Computed values

When the interface between crystalline Mo3HfN4 and ZrO2, with 2 O/nm² at the interface is calculated with r2SCAN (remark: a learned potential made the glass), the vacuum work function of the separated metal slab is 5.182 eV and the unrelaxed work of adhesion is 4.237 J/m².

We ran r2SCAN on OsY on amorphous HfO2 (remark: a learned potential made the glass) and found that its vacuum work function of the separated metal slab is 2.928 eV and its unrelaxed work of adhesion is 3.199 J/m².

When the interface between crystalline HfNbC2 and ZrO2, with 7 O/nm² at the interface is calculated with r2SCAN (remark: a learned potential made the glass), the vacuum work function of the separated metal slab is 5.550 eV.

We ran r2SCAN on the interface between crystalline PtV and HfO2, with 7 O/nm² at the interface (remark: a learned potential made the glass) and found that its vacuum work function of the separated metal slab is 5.830 eV and its unrelaxed work of adhesion is 2.886 J/m².

We ran r2SCAN on the interface between Hf3In and ZrO2 (remark: a learned potential made the glass) and found that its vacuum work function of the separated metal slab is 3.590 eV and its unrelaxed work of adhesion is 3.339 J/m².

We ran r2SCAN on the interface between largely disordered Ir3Lu and Al2O3, with 7 O/nm² at the interface (remark: a learned potential made the glass) and found that its vacuum work function of the separated metal slab is 3.609 eV.

We ran r2SCAN on the interface between largely disordered BeIr and Al2O3, with 7 O/nm² at the interface (remark: a learned potential made the glass) and found that its vacuum work function of the separated metal slab is 4.446 eV.

When the interface between largely disordered AlSc and Al2O3, with 4.5 O/nm² at the interface is calculated with r2SCAN (remark: a learned potential made the glass), the vacuum work function of the separated metal slab is 3.141 eV.

When the interface between MoTa and ZrO2 is calculated with r2SCAN (remark: a learned potential made the glass), the vacuum work function of the separated metal slab is 4.079 eV and the unrelaxed work of adhesion is 3.239 J/m².

When the interface between BeMo and ZrO2 is calculated with r2SCAN (remark: a learned potential made the glass), the vacuum work function of the separated metal slab is 4.064 eV and the unrelaxed work of adhesion is 2.972 J/m².

When FeNb on amorphous HfO2 is calculated with r2SCAN (remark: a learned potential made the glass), the vacuum work function of the separated metal slab is 3.778 eV and the unrelaxed work of adhesion is 2.837 J/m².

When the interface between crystalline Al3V and ZrO2, with 4.5 O/nm² at the interface is calculated with r2SCAN (remark: a learned potential made the glass), the vacuum work function of the separated metal slab is 4.308 eV and the unrelaxed work of adhesion is 2.968 J/m².